DFT results

La4AgAuGa4 (Cm, #8) / PBEsol / near-Fermi-level density of states (DOS, window half-width ≈ 0.2 eV) 0.826 states/eV per atom
PdAgBr6 (C2/m, #12), +1.5% biaxial strain in the (001) plane, other dimensions held / TASK / near-Fermi-level density of states (DOS, window half-width ≈ 0.2 eV) 0.361 states/eV per atom
BaCuSi2 (Cmcm, #63) / r²SCAN / near-Fermi-level density of states (DOS, window half-width ≈ 0.2 eV) 0.416 states/eV per atom
Ca2Au4Zn3Ga (P-4m2, #115) / r²SCAN (remark: doubtful) / near-Fermi-level density of states (DOS, window half-width ≈ 0.2 eV) 0.404 states/eV per atom
V6WFe (Amm2, #38), +0.5% biaxial strain in the (001) plane / HISS / near-Fermi-level density of states (DOS, window half-width ≈ 0.2 eV) 0.648 states/eV per atom / energy difference ΔE with respect to the unstrained lattice 0.704 meV per atom / avg. in-plane stress (+ = tension) 1.502 GPa
D019 MoCo3 / r²SCAN / near-Fermi-level density of states (DOS, window half-width ≈ 0.2 eV) 0.634 states/eV per atom / spin polarisation near the Fermi level 20.33 % / maximum atom-resolved spin moment 0.806 μB
Ni2AgCu5 (Pmm2, #25), -3% uniaxial strain along [100] / HSE06 / near-Fermi-level density of states (DOS, window half-width ≈ 0.2 eV) 0.309 states/eV per atom / energy difference ΔE with respect to the unstrained lattice 4.288 meV per atom / longitudinal stress in uniaxial tension (+) or compression (−) -3.605 GPa
In5As2Sb3 (Immm), on the lattice of In5P2Sb3 / PBEsol / near-Fermi-level density of states (DOS, window half-width ≈ 0.2 eV) 0.532 states/eV per atom
Nb2V3Mo (R-3m, #166), -1% biaxial strain in the (0001) plane / PBEsol (remark: doubtful: the average over energy may be far from the value at the Fermi level itself, and can even change the other way) / near-Fermi-level density of states (DOS, window half-width ≈ 0.2 eV) 0.780 states/eV per atom
BaCuAg2In (I4mm, #107), -3% uniaxial strain along [001] / r²SCAN / near-Fermi-level density of states (DOS, window half-width ≈ 0.2 eV) 0.388 states/eV per atom / energy difference ΔE with respect to the unstrained lattice 2.967 meV per atom / longitudinal stress in uniaxial tension (+) or compression (−) -1.412 GPa
PtNi7 (P-6m2), on the lattice of CoNi7 / HSE06 / near-Fermi-level density of states (DOS, window half-width ≈ 0.2 eV) 0.428 states/eV per atom / spin polarisation near the Fermi level -50.87 % / maximum atom-resolved spin moment 0.884 μB
In2LaPt (Cmcm, #63) / r²SCAN+SOC / near-Fermi-level density of states (DOS, window half-width ≈ 0.2 eV) 0.603 states/eV per atom